Calculated properties

We ran r2SCAN on HSE06 geometries on a vacancy of Al next to interstitial H in wurtzite AlN [P63mc] (charge -1, spin 1/2, about Cs symmetry, nucleus: Al with 4 N at 1.87 to 1.93 Å, 1.87 Å from the atom with the most spin, mean of 2 alike) (remark: the isotropic part lacks core polarization) and found that its isotropic ²⁷Al HFCC is -26.3 MHz and its ²⁷Al anisotropic hyperfine constant b (A∥ = a + 2b) is 0.65 MHz.
We ran DD-PBE0 on HSE06 geometries on a C–H defect pair (C_Al–H_i) in α-aluminum oxide [R-3c] (charge -1, spin 1/2, about C1 symmetry, nucleus: Al with 6 O at 1.84 to 2.13 Å, 3.08 Å from the atom with the most spin) (remark: this charge is never the stable one; the isotropic part lacks core polarization) and found that its isotropic ²⁷Al HFCC is 10.9 MHz and its ²⁷Al anisotropic hyperfine constant b (A∥ = a + 2b) is 1.38 MHz.